Simulation summary

P21/c-phase Hf0.5Zr0.5O2 with 6.25% of cation sites Gd, 3.12% of cation sites Ge and 1.56% of O sites vacant to compensate charge (fully relaxed, single Zr15Hf14Gd2GeO63 SQS) was studied in DFT-r2SCAN, where its mean static dielectric constant at fixed strain equals 18.9, its lowest principal static dielectric constant at constant strain equals 15.9, its intermediate principal static dielectric constant (strain-clamped) equals 19.6 and its largest eigenvalue of the static dielectric tensor at fixed strain equals 21.2.

tetragonal P42/nmc HfO2 with Sc and W substituting 12.5% and 6.25% of the cations, respectively (fully relaxed, single Hf26Sc4W2O64 SQS) was studied in r2SCAN+rVV10 (remark: this method missed its lab check; the tetragonal cell is distorted, and is tetragonal only on average; the atoms moved further after the cell was relaxed, which leaves some stress), where its mean static dielectric constant at fixed strain equals 32.0, its lowest principal static dielectric constant at constant strain equals 21.9, its intermediate principal static dielectric constant (strain-clamped) equals 36.2 and its largest eigenvalue of the static dielectric tensor at fixed strain equals 38.0.